Calculated properties

* hexagonal Zr(10-11) grown on monoclinic Y2SiO5(11-1): r²SCAN+rVV10 shortest distance across 2.02 Å, interface dipole 2.09 eV